## ordered ZnTe0.5S0.5 (No. 8)
a fit to the RPA's screening (on r²SCAN's bands) results
range-separation parameter: 1.22 Å⁻¹

## RbAg2AsS4 (I-42m)
r²SCAN+rVV10 results
K0: 43 GPa

## ScMn2B4 (Immm)
r2SCAN results
calculated band gap: 0.00 eV

## Ho4Mn3RuSi4 (No. 115)
r2SCAN results
principal plasma energy ratio ħω_p,mid/ħω_p,max: 1
solar absorptance of a flat surface: 50 %
daylight transmittance at a film thickness of 200 nm: 0.00 %
Q_LSP (−ε′/ε″) at 555 nm: 0.00
reflectance at 555 nm: 47 %
555 nm reflectivity contrast between light polarizations: 5 points

## DyTiSbO6 (No. 149)
r²SCAN0 results
remark: 4f moments left out
net magnetization: 0.00 Bohr magnetons per atom

## RbCuBr2 (No. 63)
r²SCAN+rVV10 results
crystal density: 4.39 g/cc
decomposition energy ΔEd (compound minus competing phases): 20 meV atom⁻¹
atomisation energy per atom: 3.13 eV atom⁻¹

## CsTeSe3 (P21/c)
G₀W₀@r²SCAN (with r²SCAN's spin-orbit coupling added) results
minimum vertical band gap from one-shot GW with spin-orbit coupling: 1.68 eV
calculated ΔEg (direct minus fundamental, SOC-corrected G0W0): 0.18 eV

## Cu2BeGeTe4 (No. 82), (1 1 0) surface
r2SCAN results
remark: may be polar
surface energy: 0.45 J/m²

## Rb2Sc4O7 (No. 162), (11-20) surface
r2SCAN results
valence band maximum below the vacuum level: 5.10 eV

## TlTeF5 (No. 62)
r²SCAN+rVV10 results
net magnetization: 0.00 Bohr magnetons per atom

## ErMn6Ge6 (No. 191)
r2SCAN results
crystal density: 8.24 g/cc
decomposition energy ΔEd (compound minus competing phases): 17 meV atom⁻¹
electronic density of states at the Fermi level N(EF): 0.24 per eV per atom

## Hg3Te2Br2 (No. 199)
r²SCAN+rVV10 results
K0: 23 GPa

## MgRh3H (No. 221)
r2SCAN results
volume: 11.9 A^3/atom

## PtTiO3 (No. 2)
r²SCAN+U results
volume: 12.1 A^3/atom

## ordered In0.5Al0.5Sb (No. 122)
strained cells' stresses (r²SCAN) results
longitudinal modulus M passed to AMSET: 86 GPa

## Fe8Co2Ga (No. 12), (1 1 -1) surface
r2SCAN results
surface energy: 2.53 J/m²

## Pt5InP (No. 123)
r²SCAN, from the Fermi surface results
average plasma frequency: 3.47 eV

## HfSnO4 (No. 13)
HSE06 with spin-orbit coupling results
m*_DOS,e (n side): 0.52 mₑ
calculated minimum direct gap minus fundamental gap: 0.05 eV

## Cd5OS4 (I-4m2)
G₀W₀@r²SCAN (with r²SCAN's spin-orbit coupling added) results
minimum vertical band gap from one-shot GW with spin-orbit coupling: 1.89 eV
calculated ΔEg (direct minus fundamental, SOC-corrected G0W0): 0.00 eV

## NaGaW2O8 (No. 15)
r²SCAN+U results
crystal density: 7.22 g/cc
decomposition energy ΔEd (compound minus competing phases): -8 meV atom⁻¹

## ZrSi2O6 (No. 15), (1 1 -1) surface
r2SCAN results
surface energy: 1.00 J/m²

## MgB2O4 (C2/c)
r²SCAN+rVV10 results
volume: 7.8 A^3/atom

## ordered Mg0.5Cd0.5Te0.5Se0.5 (No. 160)
Boltzmann equation in r²SCAN+rVV10 results
wave-like tunneling fraction of the lattice thermal conductivity at 300 K from the Boltzmann transport equation with r2SCAN: 0.84 %
κL,max/κL,min (r2SCAN+vdW, 300 K): 1.25
lowest directional κL at 300 K (r2SCAN+vdW): 5.61 W/(m K)
average frequency-normalised phonon broadening at 300 K from r2SCAN including dispersion interactions: 1.5 %
BTE-calculated mean phonon thermal conductivity κph at 300 K using the r²SCAN functional: 6.55 W/(m K)

## GeSe2 (Pa-3)
r2SCAN results
net magnetization: 0.00 Bohr magnetons per atom